Calculated properties

Na<sub>2</sub>PtO<sub>2</sub> [Immm, orthorhombic], hole carriers by r2SCAN + spin-orbit coupling → Seebeck coefficient at 300 K and a carrier concentration of 1e+18 cm⁻³ 778 uV/K, Seebeck coefficient at 300 K and a carrier concentration of 1e+19 cm⁻³ 580 uV/K, Seebeck coefficient at 300 K and a carrier concentration of 1e+20 cm⁻³ 383 uV/K, Seebeck coefficient at 300 K and a carrier concentration of 1e+21 cm⁻³ 194 uV/K